First-principles data

Calculations on the (100) surface of HfTiRe [Imma] with r²SCAN yield a workfunction of 3.84 eV.